Simulation summary

At the HSE06 ΔSCF on r2SCAN+rVV10 geometries level, a C atom (in C3H9Si; bonded to 3 H and Si; one of 3 alike) of the adsorbed product of the step N-H* + SiMe3(NMe2) → N-SiMe3* + HNMe2 on (10-10)-oriented AlN whose outermost Al atoms each carry one NH2 and whose outermost N atoms each carry one H (adsorbed at an areal density of 1.08/nm²) (remark: not checked against measurements; the product may have lower forms) shows a core-level C 1s binding-energy shift (relative to C bonded to 3 H and Si in gaseous SiMe3(NMe2)) of -1.36 eV.

At the DD-PBE0 on HSE06 geometries level, silicon-site titanium (TiSi) in sinoite (disilicon dinitride oxide) (charge -1, spin 1/2, about C1 symmetry, nucleus: N with 2 Si at 1.67 Å and 1 Ti at 1.97 Å, 1.97 Å from the atom with the most spin) shows an isotropic ¹⁴N hyperfine coupling a of -5.18 MHz, an axial ¹⁴N hyperfine coupling b (A∥ = a + 2b) of 0.87 MHz, a quadrupole coupling eQVzz/h of ¹⁴N of 1.15 MHz and a net spin on the atom (in its Voronoi cell) of 0.024 electrons.